gaseous Rh(EtCp), name: (ethylcyclopentadienyl)rhodium / ωB97M-V//ωB97X-D3(BJ) / C 2p weight in the hole orbital created by vertical ionization: 51 % / Rh 4d weight in the hole orbital created by vertical ionization: 44 % / root-mean-square (RMS) radius of the orbital from which the electron is removed in vertical ionization: 1.9 angstrom
one Ru atom on free-standing nanoporous graphene with a H-terminated one-ring pore (6 C atoms removed, 6 rim atoms each bonded to one H) / r2SCAN+rVV10 (remark: this method missed its lab check; a lower path may be missing; an electronic state is unsure) / ETS (through-sheet penetration, free atom = 0): -0.80 eV / energy relative to bulk Ru at the transition state for passing through: 5.87 eV / ΔETS for passing through the sheet (ref. adatom on pristine sheet): 0.63 eV
clean (2×1)-reconstructed Si0.75Ge0.25(001) under −1.0% epitaxial strain, matched to Si, reaction Si2H6(g) → Si2H5* + H* (dissociative adsorption) at the two atoms of one dimer (bare Si and bare Si), 2.36 nm² cell / transition-state theory on rev-vdW-DF2//r2SCAN+rVV10 (remark: r2SCAN+rVV10 missed its lab check on barriers; one random arrangement of the alloy) / log10(k/s⁻¹) from the adsorbed state at 800 °C: 10.6 / log10(k/s⁻¹) from the adsorbed state at 1000 °C: 10.7
underdense amorphous InGaZnO4 of density 4.75 g/cm³, O atom (bonded to 3 In; 3.28 Å from the defect) at interstitial H (charge -1; as a hydroxyl; nearest metals Zn at 2.4 Å, Zn at 2.4 Å, Zn at 2.5 Å, Zn at 2.5 Å and Ga at 2.6 Å) / HSE06 on r2SCAN geometries (remark: such values missed their lab check; a learned potential made the glass; it may ionize in a larger cell; metals trap two of the electrons, and in HSE06 such forms are almost never as stable as charge +1) / ¹⁷O quadrupole coupling constant (C_Q): 4.28 MHz
reaction Rh(acac)(CO)2(g) + 3/2 Al(CH3)3(g) → Rh(s) + 3/2 Al(acac)(CH3)2(g) + 1/8 Hacac(g) + 3/8 CO2(g), Hacac: acetylacetone (enol), acac: acetylacetonate / CCSD(T) with measured sublimation enthalpies / ΔH_298K for the reaction: -4.18 eV
wurtzite GaN (space group P63mc), interstitial F, charge -1, no free-carrier scattering, 1e20 defects/cm³ / PBEsol (partly with r2SCAN force constants) + T-matrix and Boltzmann transport (remark: the same calculation in r2SCAN missed its lab check on dopants that give free carriers; the defect's scattering is probably a little low) / in-plane (⊥ c) lattice thermal conductivity at 300 K: 155 W/m-K / lattice contribution to the thermal conductivity in the c direction at 300 K: 152 W/m-K
α-aluminum(III) oxide (space group R-3c), interstitial O (O_i), charge -2, atom: Al with 7 O at 1.82 to 2.36 Å, 1.9 Å from the defect / PBEsol ΔSCF on r2SCAN geometries (remark: such values missed their lab check, which had only other elements) / Al 2p XPS chemical shift relative to the defect-free host: -0.59 eV
gas-phase electron-impact dissociative ionization Hf(O)H + e⁻ → H⁺ + HfO + 2e⁻ / CCSD(T)//ωB97X-D3(BJ) (remark: not checked against measurements) / thermochemical threshold at 0 K: 15.69 eV
splitting of the Si–O linkage of Si(NHSiH3)2(OH)-OSiH3 (a molecular model of silicon oxynitride) by the F⁻ anion in aqueous media, 3 further explicit waters, etchant at 1 mol/L, associative path / ωB97M-V/SMD//B3LYP-D4 (remark: this method missed its lab check) / contribution of the gas-phase electronic energy to Δ‡G at T = 25 °C: -102.1 kJ mol⁻¹ / implicit-solvent correction to the activation free energy at 25 °C: 95.6 kJ mol⁻¹ / ΔZPVE term in ΔG‡ (25 °C): 12.1 kJ mol⁻¹ / thermal enthalpy contribution to ΔG‡ at 25 °C: -5.4 kJ mol⁻¹ / ΔG‡ − ΔH‡ at 25 °C (entropic term, −TΔS‡): 68.4 kJ mol⁻¹
clean tungsten (110) surface, reaction RuCp2 → C10H9Ru* + H* (by C-H scission; RuCp2 = bis(cyclopentadienyl)ruthenium), 1.13 nm² cell / RPBE//r2SCAN+rVV10 (remark: r2SCAN+rVV10 missed its lab check on barriers; crowded by its periodic images) / ETS − E(separated reactants): -0.45 eV
MoF6/RuAl(110), clean surface, coverage 1.00 per nm², intact / rev-vdW-DF2 (remark: partly dissociated, with a bond stretched by over 18%; at best metastable, as a reacted form is lower in r2SCAN+rVV10) / closest bonding distance of adsorbate Mo to surface Ru: 2.33 angstrom
a-SiO2 (4.1 OH/nm²), reaction [C6H4N3]* + RuO4 → [C6H4N3]O2RuO2* at a full inhibitor layer of benzotriazole (bound by benzotriazole + OH* → C6H4N3* + H2O; 2.1 per nm²), less one molecule per cell,, 1.45 nm² cell, gas at 10 Pa / transition-state theory on HSE06-D3(BJ)//r2SCAN+rVV10 (remark: not checked against measurements; a higher saddle may lie on the way; an unconfirmed saddle; one patch of a glass that a learned potential made; the product can fall back, so it assumes a further step that takes 1 s; the reference layer relaxed to a lower form; the slab has a lower form; with estimated vibrations) / log10 of the net rate per site in s⁻¹ at 150 °C, for this reaction in the absence of competing ones: -2.4 / log10 of the net rate per site in s⁻¹ at 250 °C, for this reaction in the absence of competing ones: -1.9 / log10 of the net rate per site in s⁻¹ at 350 °C, for this reaction in the absence of competing ones: -1.5
Nd:ZrO2 in the antipolar Pbca phase, 12.5 cation% Nd, with compensating V_O on 3.12% of O sites, stress-free, one quasi-random Zr28Nd4O62 cell / r²SCAN (remark: not checked against measurements; the polar phase is strongly distorted) / energy relative to the polar orthorhombic Pca2_1 phase: 5.7 meV per formula unit
gas-phase reaction TaF4(NEt2) → TaF3(NEt2) + F / a collision-limit estimate on ωB97M(2)//PBE0-D3(BJ) (remark: not checked against measurements) / log10(k∞,max/s⁻¹) at 200 °C: -46.7 / log10(k∞,max/s⁻¹) at 300 °C: -35.5 / log10(k∞,max/s⁻¹) at 400 °C: -27.6
W(CO)6/C54-TiSi2(001), clean surface, coverage 0.64 per nm², reacted: split into WC6O5 (on Si and Ti) and O (on Si and Ti), 1 C-O bond opened / rev-vdW-DF2 (remark: not checked against measurements; the thin slab distorts; the surface is metastable, as it has a lower form; other products may be lower) / energy of reactive adsorption from the gas phase, negative for exothermic adsorption: -3.93 eV
Si in place of Hf at the 180° domain wall on (010) in polar orthorhombic (Pca21) Hf0.5Zr0.5O2, with the tetragonal pattern reversed and the polar layers in register, which is locally Pbca, cations ordered in planes that alternate along c, charge 0, defect at (0, 0, 0) of the non-polar parent's cell, one defect per 53 Å² of wall / r2SCAN+rVV10 (remark: not checked against measurements) / defect–wall interaction energy, with attraction counted as positive: 0.012 eV / unsigned energy difference of the defect between the two domains: 0.001 eV
Mo((CH3)3CN)2(N(CH3)2)2 adsorbed on Mo(110) precovered with 3.4 N(CH3)2 per nm², 1.75 nm² cell / rev-vdW-DF2 (remark: a rough estimate, and no saddle) / adlayer penetration energy, referenced to the gas-phase molecule: 0.31 eV
La,Ta-codoped polar orthorhombic HfO2 (Pca2₁) with 6.25% La and 6.25% Ta on the cation sites, (001) film at -2% biaxial strain, one quasi-random Hf28La2Ta2O64 cell / r2SCAN+rVV10 / volume per cation site: 32.88 Å3 / average anion off-centering along the polar direction, relative to the fluorite sites: 0.293 angstrom / mean of the two in-plane normal stresses (positive in tension): -9.8 GPa
Cl at the Σ11 (332)[1-10] symmetric tilt grain boundary of fcc Cu, one solute atom per 1.20 nm² / RPBE (remark: only its sign in r2SCAN was checked against measurements) / Rice-Wang change in cleavage work per impurity atom (negative when embrittling), impurity at its minimum-energy site on either cleaved surface: -2.95 eV
hydroxylated m-HfO2(-111) with terminal and bridging OH coverages of 2.3 and 2.3 nm⁻², surface Hf atom (bonded to 6 O, and to N of the adsorbate; 1.8 Å below the adsorbate-free surface's top heavy atom) beside the adsorbed product of the step O-Hf(C5H5)(NMe2)2* + H2O → O-Hf(C5H5)(NMe2)(OH)* + HNMe2 (earlier: HfCp(NMe2)3 binds at O-H and loses NMe2 as HNMe2), coverage 0.76 per nm² / HSE06 ΔSCF on r2SCAN+rVV10 geometries (remark: its lab check passed, but had no case like this; its calibration, in a metal, may not carry over; the product may have lower forms; less sure for a transition metal in a compound) / hafnium 4f7/2 ionisation energy referred to the adsorbate-free surface's vacuum level after calibration against a single measured line: 21.35 eV
the gas-phase dissociative electron attachment e⁻ + BBrI2 → BI2⁻ + Br / B2GP-PLYP-D3(BJ)//ωB97X-D3(BJ) (remark: not checked against measurements) / thermochemical threshold at 0 K: 2.39 eV
interstitial Ba atom in fluorinated silicate glass (SiOF) containing 7% F, charge +2, mean over cells / r²SCAN (remark: not checked against measurements; the glass is a bond-switching model) / barrier for 10 Å migration out of its deepest site: 1.27 eV
Si0.5Ge0.5(100), with OH on each dimer's Si and H on its Ge, on alternate sides of the row, reaction Ge-H* + BuSH → Ge-SBu* + H2 (BuSH = butanethiol), 1.22 nm² cell / HSE06-D3(BJ)//r2SCAN+rVV10 (remark: r2SCAN+rVV10 missed its lab check on barriers; one random arrangement of the alloy) / ETS − EIS, with the adsorbed state as initial state (IS): 1.69 eV / ETS − E(separated reactants): 0.95 eV
a 5-layer stack of WSe2 in AbA BaB AcA CaC AcA stacking, sites lettered from the bottom, anions in capitals / HSE06 on r2SCAN+rVV10 geometries (remark: not checked against measurements) / calculated band gap: 1.6 eV
gas-phase dissociation SiH3(OiPr) → SiH3 + OiPr / ωB97M-V//ωB97X-D3(BJ) (remark: not checked against measurements) / BDE(0 K): 4.75 eV
gaseous CHF=CH⁻, singlet, anion of: 2-fluorovinyl radical / ωB97X-D3(BJ) / zero-point energy: 0.799 eV / lowest vibrational frequency in the harmonic approximation: 470 cm⁻¹ / maximum harmonic vibrational wavenumber: 3149 cm⁻¹
single gas-phase pair of neutral F and Nb atoms, lowest electronic state found / scalar-relativistic r2SCAN / energy of the next electron configuration found above the lowest at 0.7 Å separation: 0.08 eV / energy of the next electron configuration found above the lowest at 0.8 Å separation: 0.80 eV / energy of the next electron configuration found above the lowest at 0.9 Å separation: 0.78 eV / energy of the next electron configuration found above the lowest at 1 Å separation: 0.22 eV / energy of the next electron configuration found above the lowest at 1.1 Å separation: 0.29 eV / energy of the next electron configuration found above the lowest at 1.2 Å separation: 0.58 eV
amorphous In-Ga-Zn-O (In:Ga:Zn = 2:1:2), O atom (bonded to 4 In and 1 Zn at 1.99 to 2.63 Å), defect-free, quenched sample 2 / r²SCAN (remark: such values missed their lab check; a learned potential made the glass; the sign means little, as η is near 1) / ¹⁷O quadrupole coupling constant (C_Q): 1.34 MHz / EFG asymmetry parameter η: 0.99
anatase titanium(IV) oxide (space group I4_1/amd), Ir substitutional on Ti (Ir_Ti), with the pure elements as reservoirs / r2SCAN with HSE06 band edges (remark: not checked against measurements) / formation energy ΔEf with the Fermi level at the center of the bandgap: 8.34 eV / most stable charge state with the Fermi level at midgap: 1 e
Si3N4, recoiling N atom, β-Si3N4 structure, on a threefold axis, bonded to 3 Si, 182-atom cell at 0 K, kicked about 3° off [11-20], 22° from pointing at a bonded neighbour, on a line that passes 0.2 Å from the N atom 4.8 Å ahead / r2SCAN molecular dynamics / highest kinetic energy reached by any atom except the primary knock-on atom after a recoil of 11.9 eV: 4.3 eV / highest kinetic energy reached by any atom except the primary knock-on atom after a recoil of 17.2 eV: 6.5 eV / highest kinetic energy reached by any atom except the primary knock-on atom after a recoil of 20.6 eV: 7.9 eV / highest kinetic energy reached by any atom except the primary knock-on atom after a recoil of 24.8 eV: 9.6 eV / highest kinetic energy reached by any atom except the primary knock-on atom after a recoil of 29.7 eV: 11.4 eV / highest kinetic energy reached by any atom except the primary knock-on atom after a recoil of 32.6 eV: 12.5 eV
Al vacancy on the Ca-terminated (111) surface of C15 Al2Ca, top atoms shifted to the lowest form found in the cut's own cell / RPBE (remark: not checked against measurements; this form of the face wouldn't be stable in equilibrium) / effective formation energy, measured from the perfectly stoichiometric bulk crystal at 300 °C: 1.24 eV
adsorbate-free Ru(0001), Cl atom (bonded to Si, and to Ru of the surface) of intact adsorbed SiMe3Cl, coverage 0.99 per nm² / r2SCAN on r2SCAN+rVV10 geometries (remark: at best metastable, as a reacted form is lower) / ground-state Bader charge of Cl: -0.74 e / QTAIM charge of Cl in the presence of the core hole, including the hole's charge: -0.12 e / adsorbate Bader electron gain in the core-hole state (overstates charge transfer): 0.37